DFT results

ordered CdSn0.5Si0.5P2 (I-4, tetragonal) | r2SCAN | electron effective mass: 0.14 mₑ
RbK3N4F2 (Cm), at 10 GPa | r2SCAN | D(E) averaged from about 0.2 eV below to about 0.2 eV above E_F: 0.359 states/eV per atom
SrLa2AlO (P4/mmm, tetragonal) | PBEsol | resistivity ρ at 300 K: 32.5 uOhm cm
BaPtAlIn (Cm) | r2SCAN | V/N: 26.8 Å^3/atom